First-principles data

compound	symmetry	method	remark	energy of mixing from In2Al2PAs3 and In2Ga2PAs3 in the Fmm2 structure [meV/atom]
In2AlGaPAs3	Cm	LDA	doubtful: it includes the strain energy of another functional's geometry	1.339